Calculations on an O atom (bonded to 1 Si at 1.64 Å and 1 Hf at 1.96 Å with an angle of 127°; 2.0 Å into the amorphous SiO2 from the SiO2/Hf0.5Zr0.5O2 interface nearest the channel's upper face) in a stack of Hf₀.₅Zr₀.₅O₂/SiO₂/Si(001) with r2SCAN ΔSCF on HSE06 geometries (remark: atoms' shifts narrowly missed their lab check; one small model of the interface; a final state kept from drawing electrons into an empty level) yield an O 1s core-level shift relative to the mean binding energy inside the amorphous SiO₂ on the channel's top face of -0.77 eV.

Calculations on Ni substituting for Al at the Σ5 (210)[001] symmetric tilt grain boundary in NiAl with the CsCl structure (one antisite atom per 0.73 nm²) with RPBE (remark: not checked against measurements) yield a Rice-Wang change in work of separation per antisite atom, with the antisite atom at its most stable site on either fracture surface (negative = embrittling) of 0.17 eV.